Calculated properties

Compound & Symmetry & Case & Functional & Theoretical band gap Eg [eV] \\
\hline
NaNbWO6 & No. 113 & +1% biaxial strain in the (001) plane, other dimensions held & GW (G₀W₀@HSE06) & 4.3 \\